Computed values

A surface Hf atom (bonded to 6 O, and to Co of the adsorbate; 1.6 Å below the adsorbate-free surface's top heavy atom) beside intact adsorbed CoCp(CO)2 on hydroxylated monoclinic HfO2(-111), with 2.3 terminal OH and 2.3 bridging OH per nm² (coverage 0.76 per nm²) was studied in PBEsol ΔSCF on r2SCAN+rVV10 geometries (remark: its lab check passed, but had no case like this; its calibration, in a metal, may not carry over; a bond of the surface opens; less sure, as electrons probably drifted into a level that the hole pulls down; less sure for a transition metal in a compound), where its Hf 4f7/2 XPS peak position on a binding-energy scale zeroed at the adsorbate-free surface's vacuum level and calibrated with one measured line equals 21.03 eV.